{"compound": "In₂GeSiO₇", "space_group": "Cm", "system": "uniaxially strained by -1% along [100]", "method": "PBEsol", "electron effective mass [m₀]": 0.30}
{"compound": "ordered In₀.₅Al₀.₅BP₂", "space_group": "Amm2", "system": "uniaxially strained by +1% along [001]", "method": "AM05", "remark": "doubtful: the gap is so narrow that the bands may be inverted", "electron effective mass [m₀]": 0.50}
{"compound": "C-type lanthanum sesquioxide", "method": "r2SCAN", "electron effective mass [m₀]": 0.68}
{"compound": "ordered Cs₀.₅Li₀.₅S", "space_group": "P3m1", "method": "PBE", "electron effective mass [m₀]": 0.57}